{"compound": "As₂OS₂", "space_group": "Cmc2₁", "method": "HISS", "theoretical energy gap [eV]": 2.19}
{"compound": "cubic Ca₂Si", "observed": "Ca2Si (Pnma): band gap = 0.9 eV (298 K)", "method": "M05", "theoretical energy gap [eV]": 1.70}
{"compound": "Ca₂Al₂Se₅", "space_group": "P3̄m1", "system": "under biaxial strain of +1.5% in the (0001) plane", "method": "HISS", "theoretical energy gap [eV]": 2.05}
{"compound": "AlBAs₂", "space_group": "P4̄m2", "system": "under biaxial strain of +1% in the (001) plane", "method": "AM05", "theoretical energy gap [eV]": 0.61}
{"compound": "HfSn2O6", "space_group": "P-31m", "system": "+2.4% uniaxial strain along [0001]", "method": "HSE06 hybrid DFT", "theoretical energy gap [eV]": 4.93}
{"compound": "KMgPCl₆", "space_group": "P312", "method": "HSE06 hybrid DFT", "theoretical energy gap [eV]": 4.10}
{"compound": "SrPtGaSn₂", "space_group": "Fmm2", "method": "HSE12s", "theoretical energy gap [eV]": 0.00}
{"compound": "BaSrZnB₂O₆", "space_group": "Cm", "method": "r2SCAN meta-GGA", "theoretical energy gap [eV]": 4.47}
{"compound": "AlAu₃", "space_group": "Pm3̄m", "method": "GW (G0W0@PBEsol)", "theoretical energy gap [eV]": 0.00}
{"compound": "ScAu₄Zn", "space_group": "P1̄", "method": "HSE06 hybrid DFT", "theoretical energy gap [eV]": 0.00}
{"compound": "TlCoCl₃", "space_group": "P6₃/mmc", "system": "under biaxial strain of -0.8% in the (101̄0) plane", "method": "HSE06 hybrid DFT", "remark": "doubtful", "theoretical energy gap [eV]": 3.11}
{"compound": "ScPtNiCu", "space_group": "Pmmm", "method": "HSE03", "theoretical energy gap [eV]": 0.00}
{"compound": "Zn2CdHgS3Se", "space_group": "Amm2", "system": "+1.5% biaxial strain in the (100) plane", "method": "HSE06 hybrid DFT", "theoretical energy gap [eV]": 1.41}
{"compound": "CaV₂O₆", "space_group": "C2/m", "system": "+0.5% [001] uniaxial strain", "method": "TPSSh", "theoretical energy gap [eV]": 3.90}
{"compound": "Ta3Mo5", "space_group": "Im-3m", "system": "on the lattice of V3Mo5", "method": "HSE06 hybrid DFT", "theoretical energy gap [eV]": 0.00}
{"compound": "VCr₃", "space_group": "Fm3̄m", "method": "vdW-DF3-opt2", "theoretical energy gap [eV]": 0.00}
{"compound": "YScAuAg", "space_group": "F4̄3m", "method": "HSE06 hybrid DFT", "theoretical energy gap [eV]": 0.00}
{"compound": "In₅PAs₂Sb₂", "space_group": "Imm2", "method": "HSE06 hybrid DFT", "theoretical energy gap [eV]": 0.31}
{"compound": "SrAl₂S₄", "space_group": "I422", "method": "evGW@r²SCAN", "theoretical energy gap [eV]": 5.99}
{"compound": "Ti₃W", "space_group": "Immm", "method": "TM", "theoretical energy gap [eV]": 0.00}
{"compound": "Fe2Rh4SnPb", "space_group": "Cmmm", "method": "HSE06 hybrid DFT", "theoretical energy gap [eV]": 0.00}
{"compound": "Zn₆STe₅", "space_group": "C222", "method": "r²SCANh", "theoretical energy gap [eV]": 2.23}
{"compound": "LiYTeSe", "space_group": "R3m", "method": "DD-r²SCANH", "theoretical energy gap [eV]": 2.21}
{"compound": "ZnCdAl₂Cl₈", "space_group": "P1", "method": "DFT-LDA", "theoretical energy gap [eV]": 3.31}
{"compound": "BiSb₃STe₅", "space_group": "Pm", "system": "+2.4% [001] uniaxial strain, lateral dimensions fixed", "method": "HISS+SOC", "theoretical energy gap [eV]": 0.22}
{"compound": "Be₃Zn₃Te₄Se₂", "space_group": "P1", "method": "DD-RSH-CAM", "theoretical energy gap [eV]": 3.04}
{"compound": "3R-AgInO₂", "system": "+1.2% [11̄00] uniaxial strain", "observed": "unstrained AgInO2 (α, delafossite, R-3m): band gap = 1.92 eV", "method": "HSE06 hybrid DFT", "theoretical energy gap [eV]": 1.61}
{"compound": "In₄Sn₃Pb", "space_group": "C222", "method": "HSE06 hybrid DFT", "theoretical energy gap [eV]": 0.00}
{"compound": "BeMg₂Zn₂Te₅", "space_group": "R3m", "system": "+2.4% [11̄00] uniaxial strain, lateral dimensions fixed", "method": "GGA-PBEsol", "theoretical energy gap [eV]": 1.46}
{"compound": "ScInTe₃", "space_group": "Cmc2₁", "method": "SOGGA11", "theoretical energy gap [eV]": 0.70}
{"compound": "SiTe", "space_group": "Cmc2₁", "system": "under biaxial strain of -1% in the (010) plane", "observed": "unstrained SiTe (amorphous): optical gap = 1.24 eV (mobility edge to mobility edge transition, pump-probe reflectivity)", "method": "GW (G0W0@r²SCAN)", "theoretical energy gap [eV]": 1.16}
{"compound": "B2 PdAl", "space_group": "Pm3̄m", "system": "+2.25% shear deformation between [110] and [001]", "method": "HSE06 hybrid DFT", "theoretical energy gap [eV]": 0.00}